DFT results

formula & case & method & remark & result \\
\hline
reaction Ir(cod)(Cp)* → Ir(cyclo[CCH2CH2CHCHCH2CH2CH])(Cp)* + H* on Ir(211) precovered with 7.7 O per nm² & 1.82 nm² cell, cod: 1,5-cyclooctadiene & r²SCAN+rVV10//rev-vdW-DF2 & the same calculation in rev-vdW-DF2 missed its lab check on clean surfaces' barriers; the barrier may be too high, as the path starts above the reactants' lowest state; the barrier may be too low, as DFT didn't follow the whole path; any barrier to entering the layer is left out; DFT didn't follow the whole path & energy of the activated complex relative to the reactant in the gas phase -1.02 eV \\
Si$_2$H$_6$(ads) → SiH$_3$SiH$_2$(ads) + H(ads) on CoSi$_2$(111) (Si termination, Cl precoverage 9.9 nm⁻²) & lateral cell area: 1.12 nm² & optB88-vdW//rev-vdW-DF2 & the same calculation in rev-vdW-DF2 missed its lab check on clean surfaces' barriers; the layer has a lower arrangement that the search missed; the surface itself rearranges; the layer rearranges into a higher form than its reference, and a lower one may exist; may include a further rebuilding of the surface; a lower path may have been missed & energy of the activated complex relative to the reactant in the gas phase 1.47 eV \\
dissociation of adsorbed HCOOH into COOH* and H* on Ru(0001) bearing 1.3 2,4-dimethylpentadienyl per nm² & 1.59 nm² cell, dmpd: 2,4-dimethylpentadienyl & optB88-vdW//rev-vdW-DF2 & the same calculation in rev-vdW-DF2 missed its lab check on clean surfaces' barriers; the saddle has no imaginary mode on a rigid slab; any barrier to entering the layer is left out & energy of the activated complex relative to the reactant in the gas phase -0.56 eV \\
the reaction CO* → C* + O* on Mo(110) precovered with 10.7 F per nm² & 1.12 nm² cell & RPBE//rev-vdW-DF2 & the layer has a lower arrangement that the search missed; any barrier to entering the layer is left out & energy of the activated complex relative to the reactant in the gas phase 0.52 eV \\
Al(CH$_3$)$_3$* → Al(CH$_3$)$_2$* + CH$_3$* on Al-terminated θ-CuAl$_2$(001) with 6.8 preadsorbed I atoms per nm² & lateral cell area: 1.46 nm² & optB88-vdW//rev-vdW-DF2 & the same calculation in rev-vdW-DF2 missed its lab check on clean surfaces' barriers; the surface itself rearranges; the layer rearranges into a higher form than its reference, and a lower one may exist; any barrier to entering the layer is left out; only an estimate, as no saddle converged & energy of the activated complex relative to the reactant in the gas phase 0.10 eV \\
reaction IrCl(CO)3* → IrCl(CO)2* + CO* on Si-terminated IrSi(011) (axes b < a < c) precovered with 7.6 CH3 per nm² & lateral cell area: 1.57 nm² & RPBE//rev-vdW-DF2 & the layer rearranges into a higher form than its reference, and a lower one may exist; any barrier to entering the layer is left out & energy of the activated complex relative to the reactant in the gas phase 2.97 eV \\
AlCl₃* → AlCl₂* + Cl* on I-precovered Al/Sc-terminated Al₃Sc(111) (5.2 I/nm²) & slab cell with a surface area of 1.16 nm² & r²SCAN+rVV10//rev-vdW-DF2 & the same calculation in rev-vdW-DF2 missed its lab check on clean surfaces' barriers; the saddle has no imaginary mode on a rigid slab; the layer rearranges into a higher form than its reference, and a lower one may exist; any barrier to entering the layer is left out & energy of the activated complex relative to the reactant in the gas phase -0.63 eV \\
WO$_2$Cl$_2$* → WO$_2$Cl* + Cl* on H-precovered, Si-terminated tetragonal WSi$_2$(112) (7.2 H/nm²) & lateral cell area: 1.24 nm² & r²SCAN+rVV10//rev-vdW-DF2 & the same calculation in rev-vdW-DF2 missed its lab check on clean surfaces' barriers; the saddle has no imaginary mode on a rigid slab; the layer rearranges into a higher form than its reference, and a lower one may exist & energy of the activated complex relative to the reactant in the gas phase -2.32 eV; transition-state energy relative to that on the clean surface, both referenced to the gas phase 0.22 eV \\
reaction Rh(Me-amd)(CO)2* → Rh(Me-amd)(CO)* + CO* on Rh(111) precovered with 10.2 H per nm² & 1.57 nm² cell, Me-amd: N,N'-dimethylacetamidinate & optB88-vdW//rev-vdW-DF2 & the same calculation in rev-vdW-DF2 missed its lab check on clean surfaces' barriers & energy of the activated complex relative to the reactant in the gas phase -3.14 eV; transition-state energy relative to that on the clean surface, both referenced to the gas phase 0.16 eV \\
Si$_2$H$_6$* → 2SiH$_3$* step on Si-terminated Mo$_3$Si(110) + 5.9 I/nm² & lateral cell area: 1.35 nm² & optB88-vdW//rev-vdW-DF2 & the same calculation in rev-vdW-DF2 missed its lab check on clean surfaces' barriers; the layer rearranges into a higher form than its reference, and a lower one may exist & energy of the activated complex relative to the reactant in the gas phase 1.61 eV \\
reaction Ti(N(CH3)2)3(Cp)* → Ti(N(CH3)2)3* + (Cp)* on Si-terminated C54-TiSi2(111) precovered with 8.8 Cl per nm² & lateral cell area: 1.82 nm² & RPBE//rev-vdW-DF2 & the surface itself rearranges; counts from the reactant's rearranged layer; may include a further rebuilding of the surface; a lower path may have been missed & energy of the activated complex relative to the reactant in the gas phase 2.33 eV \\
the reaction Al(CH3)2Cl* → Al(CH3)2* + Cl* on Al-terminated RuAl(100) precovered with 5.6 Cl per nm² & 1.07 nm² cell & r²SCAN+rVV10//rev-vdW-DF2 & the same calculation in rev-vdW-DF2 missed its lab check on clean surfaces' barriers; the search may have missed a lower arrangement of the layer; any barrier to entering the layer is left out; only an estimate, as no saddle converged & energy of the activated complex relative to the reactant in the gas phase -0.82 eV \\
reaction Pt(CH3)2(CO)2* → Pt(CH3)2(CO)* + CO* on Si-terminated PtSi(011) (axes b < a < c) precovered with 2.5 H per nm² & lateral cell area: 1.58 nm² & rev-vdW-DF2 & this method missed its lab check on clean surfaces' barriers; only an estimate, as no saddle converged & energy of the activated complex relative to the reactant in the gas phase -0.94 eV; transition-state energy relative to that on the clean surface, both referenced to the gas phase -0.12 eV \\
Al(C$_2$H$_5$)$_3$* → Al(C$_2$H$_5$)$_2$* + C$_2$H$_5$* over RhAl(110) terminated by Al and Rh, Cl precoverage 5.9 nm⁻² & lateral cell area: 1.01 nm² & RPBE//rev-vdW-DF2 & the saddle has no imaginary mode on a rigid slab; the layer rearranges into a higher form than its reference, and a lower one may exist; any barrier to entering the layer is left out & energy of the activated complex relative to the reactant in the gas phase 0.97 eV \\
reaction RuCl₄* → RuCl₃* + Cl* on Ru/Si-terminated CsCl-type RuSi(110) with 4.1 N(CH₃)₂ per nm² preadsorbed & slab cell with a surface area of 0.97 nm² & optB88-vdW//rev-vdW-DF2 & the same calculation in rev-vdW-DF2 missed its lab check on clean surfaces' barriers; the saddle has no imaginary mode on a rigid slab; the surface itself rearranges; the layer rearranges into a higher form than its reference, and a lower one may exist; any barrier to entering the layer is left out & energy of the activated complex relative to the reactant in the gas phase -1.30 eV \\
elementary step SiH$_3$CH$_3$(ads) → SiH$_2$CH$_3$(ads) + H(ads) on NiSi(111) terminated by both Ni and Si, at a 1-dimethylamino-2-propoxide precoverage of 1.9 nm⁻² & 1.54 nm² cell, dmap: 1-dimethylamino-2-propoxide & optB88-vdW//rev-vdW-DF2 & the same calculation in rev-vdW-DF2 missed its lab check on clean surfaces' barriers; the layer has a lower arrangement that the search missed; the saddle has no imaginary mode on a rigid slab; the barrier may be too low, as DFT didn't follow the whole path; any barrier to entering the layer is left out & energy of the activated complex relative to the reactant in the gas phase -0.37 eV \\